When Sr2SiGeN4 in I-4 is calculated with RPA@r²SCAN, the E_form is -0.96 eV atom⁻¹.

When SrSnTe2 in R-3m is calculated with PET-MAD-S 1.6 (machine-learned potential), the E_form is -1.12 eV atom⁻¹.

We ran MS1 on zinc germanate in Cmc21 and found that its E_form is -1.45 eV atom⁻¹.

We ran HSE06+D3(BJ) on dehydroxylated pyrophyllite (Al2Si4O11) in P-1 and found that its E_form is -2.97 eV atom⁻¹.

When TiVC in P21/m is calculated with PET-OMat-S (machine-learned potential), the E_form is -0.56 eV atom⁻¹.

When CsRb2MnO4 in I-4 is calculated with DFT-r2SCAN, the E_form is -1.78 eV atom⁻¹.

We ran BEEF-vdW on In4Se3S2 in C2/m and found that its E_form is -0.49 eV atom⁻¹.

We ran DFT-HSE06 on Ta2WCu in Fm-3m and found that its E_form is 0.13 eV atom⁻¹.

We ran MACE-MPA-0 (machine-learned potential) on KRhTe2 in P-3m1 and found that its E_form is -0.63 eV atom⁻¹.

We ran DFT-HSE06 on Ti2Au4Ni2B in I4/mmm and found that its E_form is -0.03 eV atom⁻¹.

When In4Bi3SbS4 in P1 is calculated with PET-OMat-S+D3(BJ) (machine-learned potential), the E_form is -0.35 eV atom⁻¹.

When Li3As in Fm-3m is calculated with PET-OMAD-S (machine-learned potential), the E_form is -0.70 eV atom⁻¹. Measurements on Li3As (P63/mmc) find a formation enthalpy of -340 kJ/mol.

We ran DFT-PBEsol on ordered Rb0.5Cs0.5HgAs in P-3m1 and found that its E_form is -0.37 eV atom⁻¹.

When InZn2Sn in Fm-3m is calculated with LAK, the E_form is 0.27 eV atom⁻¹.

We ran DFT-HSE06 on SrYZn4 in Immm and found that its E_form is -0.27 eV atom⁻¹.

We ran GAM on ZrNi3B in Pm-3m and found that its E_form is -0.25 eV atom⁻¹.

We ran SevenNet-l3i5 (machine-learned potential) on ordered Mo0.375W0.625 in C2 and found that its E_form is -0.03 eV atom⁻¹.

We ran rVV10 on Sc2H2FBr3 in P3m1 and found that its E_form is -1.80 eV atom⁻¹.

When Ge2C3 in Imma is calculated with DFT-r2SCAN, the E_form is 0.86 eV atom⁻¹.

We ran DFT-r2SCAN on LiMgZrAu in F-43m and found that its E_form is -0.45 eV atom⁻¹.

We ran WC on Ag3SbO4 in P-43n (remark: doubtful: it includes the strain energy of another functional's geometry) and found that its E_form is -0.51 eV atom⁻¹.

When Sr2AgGa3 in P-6m2 is calculated with MS-PBEl, the E_form is -0.42 eV atom⁻¹.

When KBeAs in P-6m2 is calculated with DFT-HSE06, the E_form is -0.48 eV atom⁻¹.

We ran DFT-r2SCAN on KLi2SbS4 in I-42m and found that its E_form is -1.05 eV atom⁻¹.